Calculated properties

TaNbCo4 (P-3m1, no. 164), P-3m1 order with 38% unlike pairs by MACE-MPA-0 (machine-learned potential) => energy per atom referenced to the P63mc atomic arrangement 3.247 meV per atom
HfTiAsSb (P3m1), P3m1 order with 25% unlike pairs by HSE06 hybrid DFT (remark: doubtful: it includes the strain energy of another functional's geometry) => energy per atom referenced to the P63mc atomic arrangement -62.88 meV per atom
SrCaNI (P-3m1, no. 164), P3m1 order with 50% unlike pairs by r2SCAN meta-GGA => energy per atom referenced to the P63mc atomic arrangement 0.392 meV per atom
GaAl2Sb3 (P3m1, no. 156), P3m1 order with 17% unlike pairs by r2SCANh (remark: doubtful: it includes the strain energy of another functional's geometry) => energy per atom referenced to the P63mc atomic arrangement -0.864 meV per atom
Ga4SbAs3 (Cmc21, no. 36) by GGA-PBEsol => energy per atom referenced to the P63mc atomic arrangement 2.446 meV per atom
Ga2TeS (P3m1, no. 156), P3m1 order with 33% unlike pairs by rev-vdW-DF2 => energy per atom referenced to the P63mc atomic arrangement 0.647 meV per atom
SbSeBr (P3m1), P3m1 order with 12% unlike pairs by HSE06+D3(BJ) (remark: doubtful: it includes the strain energy of another functional's geometry) => energy per atom referenced to the P63mc atomic arrangement 183.3 meV per atom
Ga2TeSe (P-3m1, no. 164), P-3m1 order with 17% unlike pairs by r2SCAN0 (remark: doubtful: it includes the strain energy of another functional's geometry) => energy per atom referenced to the P63mc atomic arrangement -0.083 meV per atom